Calculated properties

Q: What does ωB97M-V//ωB97X-D3(BJ) give for the gas-phase dissociative ionization e⁻ + AlMe3(AsH3) → AlMe2(AsH3)⁺ + CH3 + 2 e⁻ (remark: not checked against measurements)?
A: The thermochemical threshold at 0 K is 8.83 eV.

Task: estimate the PBEsol ΔSCF on HSE06 geometries result for the mean line of the regular O atoms inside the amorphous InGaZnO4 in a stack of a-SiO2/a-InGaZnO4 stack (model 2) (remark: one small model of the interface).
Answer: O 1s core-electron binding energy (CEBE) relative to Ev of amorphous InGaZnO4, after one-point calibration to experiment 529.07 eV

Task: estimate the RPBE//r2SCAN+rVV10 result for the removal of one surface atom as WH(g) on W(110) surface carrying 28.3 adsorbed hydrogen atoms per nm², with no termination before adsorption (surface unit cell of 0.85 nm²) (remark: not checked against measurements; an upper bound).
Answer: removal energy at the easiest site found, with any ligands taken from the surface 6.83 eV

Q: What does HSE06 on r2SCAN geometries give for an O atom (bonded to 2 In and 1 Ga; 2.85 Å from the defect) at an O vacancy holding one H (charge +1; as H on metal; the missing O was bonded to 1 In and 3 Ga; nearest metals Ga at 2.0 Å, Ga at 2.3 Å, Ga at 2.4 Å, In at 2.5 Å and Ga at 3.7 Å) in amorphous InGaZnO4 (remark: such values missed their lab check; a learned potential made the glass)?
A: The C_Q (e²qQ/h) of ¹⁷O is 5.81 MHz.